Task: estimate the r²SCAN result for CuBeAsO4 (I-4).
Answer: mean Cu Bader volume 13.1 Å3, mean Be Bader volume 1.4 Å3, mean As Bader volume 7.6 Å3 and mean O Bader volume 14.0 Å3

Task: estimate the r²SCAN result for Zr5Sb3 (Pnma, orthorhombic).
Answer: mean Zr Bader volume 17.8 Å3 and mean Sb Bader volume 31.2 Å3

Task: estimate the r²SCAN result for Ni2TbGe2 (I4/mmm, tetragonal).
Answer: mean Tb Bader volume 16.6 Å3, mean Ni Bader volume 13.7 Å3 and mean Ge Bader volume 17.8 Å3

Task: estimate the r²SCAN result for Co2VZr (Pnma, orthorhombic).
Answer: mean Zr Bader volume 13.6 Å3, mean V Bader volume 11.0 Å3 and mean Co Bader volume 15.5 Å3